We ran PET-OMAD-S (machine-learned potential) on a WMoGe2Si2(110) slab in P4mm (4.6 Å thick layer) and found that its γ_surf is 1.91 J m-2.
When a Bi2O2Se(101) slab in I4/mmm (7.4 Å thick layer) is calculated with DFT (LDA) (remark: doubtful: it includes the strain energy of another functional's geometry), the γ_surf is 0.60 J m-2.